Computed values

r²SCANh, of the electrons alone, at long wavelengths run on monoclinic sodium ditungstate (C2) finished: birefringence Δn = 0.239, index of refraction (n) = 1.859
r²SCAN, of the electrons alone, at long wavelengths run on Ga4V2O11 (P213) finished: birefringence Δn = 0.000, index of refraction (n) = 1.805